At the RPA@r²SCAN level, Al3S4 (P-43m) shows a formation energy from the elements of -1.14 eV/atom.

At the r²SCAN level, LaSb (P4/mmm) shows a formation energy from the elements of -1.21 eV/atom. Experiment gives LaSb (NaCl type, Fm-3m) a formation enthalpy of -70.8 kcal/mol.

At the GGA-PBEsol level, In2Au2Pd (P-3m1) shows a formation energy from the elements of -0.22 eV/atom.

At the r²SCAN level, Li2UBa2S5 (C2/m) shows a formation energy from the elements of -2.06 eV/atom.